Simulation summary

r2SCAN run on ZrTeO₄F₂ (#1) finished: shear modulus of elasticity = 51 GPa, Young's modulus of elasticity = 104 GPa
PBE run on Pd2HfGa (Fm-3m) finished: crystallographic density D_x = 11.51 g/cm3, energy above the convex hull of competing phases = 33 meV per atom, crystal binding energy relative to isolated atoms = 4.83 eV per atom, DOS at the Fermi level = 0.58 per eV per atom
r2SCAN+rVV10 run on CsFeSe2 (C2/c) finished: magnetic moment = 0.00 μ_B/atom
the learned potential PET-MAD run on CaTa2O6 (Pmc21) finished: E(lowest other structure found) − E(crystal) with both relaxed by an MLIP alone = 11 meV per atom
AFQMC on cohesion (with the RPA's size correction) run on lithium carbodiimide (#139) finished: AFQMC cohesive energy = 4.82 eV per atom, relative correlation contribution to the cohesive energy = 37 %
r2SCAN run on Lu₄Cu₃ZnO₁₂ (#6) finished: ΔE_f = -2.27 eV per atom
r2SCAN+rVV10 run on MnV₂S₄ (#43) finished: crystallographic density D_x = 4.01 g/cm3, crystal binding energy relative to isolated atoms = 4.82 eV per atom, DOS at the Fermi level = 0.425 per eV per atom
a test of r2SCAN+U's magnetic order (no splitting calculated) run on Ca₂CoAlO₅ (#1) finished: HSE06 mean altermagnetic band splitting = 0.000 eV